Formula & Space group & System & Functional & Remark & Result \\
\hline
HZO (HfZrO4) & No. 7 & F_{O}–Ti_{Hf} complex, polar orthorhombic phase, Hf and Zr in alternate (001) planes, charge +2, spin 1/2, on the O site with 1 Hf and 2 Zr at a mean 2.11 Å, about C1 symmetry, nucleus: F with 2 Zr at 2.11 to 2.24 Å and 1 Ti at 2.44 Å, part of the defect, 2.75 Å from the atom with the most spin & r²SCAN on HSE06 geometries & in a test radical the isotropic part was over 25% off the all-electron value & Fermi contact hyperfine constant for ¹⁹F -9.87 MHz; anisotropic ¹⁹F hyperfine constant b (A∥ = a + 2b) 1.21 MHz \\
pristine Cu(100) & - & Cl atom (in ClH2Si; bonded to Si) of the adsorbed product of the step SiH2Cl2 → SiH2Cl* + Cl*, at a coverage of 0.99/nm² & r²SCAN on r²SCAN+rVV10 geometries & the product may have lower forms & ground-state QTAIM charge of Cl -0.74 e; atoms-in-molecules (AIM) charge on Cl with the core vacancy present and its charge counted -0.07 e; gain in QTAIM electron population of the adsorbate due to the core hole (exaggerates the charge transfer) 0.70 \\